First-principles data

We ran DFT (LDA) on VS2 (R-3m, no. 166) (-1.6% biaxial strain in the (0001) plane) and found that its electronic density of states near the Fermi level (within about 0.2 eV) is 0.696 states/eV per atom, its average Fermi velocity is 3.256 10⁵ m/s, its ΔE vs. the undeformed cell is 5.661 meV/atom and its mean in-plane normal stress in the tension-positive convention is -3.737 GPa.
When C15 ZrNi2 is calculated with DFT-HSE06, the electronic density of states near the Fermi level (within about 0.2 eV) is 0.530 states/eV per atom.